DFT results

Formula, Symmetry, System, Method, Remark, Result, measured
Tl2Ga2AlN5, R3m, -, HSEsol, -, computed VBM–CBM gap 0.39 eV, -
Zn3NCl2I, Pm, -, r²SCAN, -, average of the 4 shortest interatomic distances from the N site 1.946 Å, -
CaAl2Te4, I422, -, TPSS, -, computed VBM–CBM gap 1.58 eV, -
Ca3Al2Te6, R3, -1% (0001) biaxial strain, PBEsol+D3, -, volume 34.8 A^3/atom, -
Ir3Mg, Cmmm, on the lattice of Ir3Zn, mBEEF, -, "near-Fermi-level density of states (DOS, window half-width ≈ 0.2 eV) 0.687 states/eV per atom; average Fermi velocity 5.468 10⁵ m/s", -
SrMn2C2, I4/mmm, -, MACE-MPA-0 (machine-learned potential), -, elastic tensor component C44 23.87 GPa; ν (Hill average) 0.323; isotropic aggregate V_P 5.726 km s⁻¹; v_t (polycrystal) 2.925 km s⁻¹; elastic-constant Debye temperature T_D 409.8 K, -
LiAlO2, R-3m, -, RPA@r²SCAN, -, formation energy per atom -2.82 eV atom⁻¹, "LiAlO2 (γ, P41212): formation enthalpy = -1188.7 kJ/mol (298.15 K, solution calorimetry)"
Na2ZnCl4, Cmmm, -, HSE, -, computed lowest direct bandgap 5.724 eV, -
ordered LaP0.75Sb0.25, Cmmm, -, GGA-PBEsol, -, formation energy per atom -1.45 eV atom⁻¹, -
Rb2LiIrCl6, I4/m, -, SG4, -, formation energy per atom -1.30 eV atom⁻¹, -
Cd2Nb2O7, Fd-3m, -, GGA-PBEsol, -, computed VBM–CBM gap 1.97 eV, -
MnOsAl, P4/nmm, "ε_[100] = -2%, uniaxial", MS2, -, "near-Fermi-level density of states (DOS, window half-width ≈ 0.2 eV) 0.724 states/eV per atom", -
YScPdZn, Amm2, -, PET-OMat-S (machine-learned potential), -, formation energy per atom -0.59 eV atom⁻¹, -
Li2SrPbBi2, P-3m1, -, HSE, -, formation energy per atom -0.64 eV atom⁻¹, -
BAl6P6As, R3m, -, HLE16, -, directionally averaged hole effective mass (harmonic mean) 0.454 m₀, -
TaVMoIr, F-43m, -, vdW-DF2, -, formation energy per atom -0.32 eV atom⁻¹, -
MgZnGe2As4, I-4, -, HSE, -, computed VBM–CBM gap 1.13 eV, -
BaBeSbH, P3m1, -, r²SCAN, -, volume 21.4 A^3/atom, -
B4NAs3, Amm2, -, r²SCAN, without LO-TO splitting, ω_max(Γ) 854 1/cm, -
MoN, P63/mmc, "+1.5% uniaxial strain along [0001], other dimensions held", GGA-PBEsol, -, "near-Fermi-level density of states (DOS, window half-width ≈ 0.2 eV) 0.386 states/eV per atom; strain energy 5.573 meV atom⁻¹; tension-positive uniaxial stress 11.87 GPa", -
Zr2V3Al, R-3m, -, r²SCAN, -, volume 16.9 A^3/atom, -
Li2InAlSe4, I-4, -, vdW-DF2, -, volume 26.8 A^3/atom, -
ordered Mg0.5Zn0.5Se, P-4m2, at 4 GPa, SOGGA, -, volume 22.6 A^3/atom, -
Ta5MoN6, P-6, -, GGA-PBEsol, -, formation energy per atom -1.15 eV atom⁻¹, -
ordered LaRuSi0.75Ge0.25, I4mm, at 0.5 GPa, r²SCAN, -, computed VBM–CBM gap 0.00 eV, -
Zr2SSeTe2, Imm2, -, GGA-PBEsol, -, lattice parameter a 3.656 Å; lattice parameter b 12.09 Å; c lattice constant 7.585 Å; calculated density 5.433 g/cc; mean nearest-neighbour distance 2.657 Å, -
ZrAuAl, F-43m, -, OFR2, -, m_e* 0.40 m₀, -
KAu2PSe4, I222, -, TPSSh, -, computed lowest direct bandgap 1.924 eV, -
Ti5W3, Cmmm, -, HSEsol, -, computed VBM–CBM gap 0.00 eV, -
Mn2InGa, P4/mmm, -, r²SCAN, -, net magnetization 1.80 μB/atom, -
PdPt2Bi2, R-3m, -, HSE, -, elastic tensor component C33 172.2 GPa; elastic tensor component C44 39.85 GPa; ν (Hill average) 0.400; isotropic aggregate V_P 3.260 km s⁻¹; v_t (polycrystal) 1.333 km s⁻¹; elastic-constant Debye temperature T_D 162.4 K, -
LiLaTe2, R-3m, -, GGA-PBEsol, -, volume 30.3 A^3/atom, -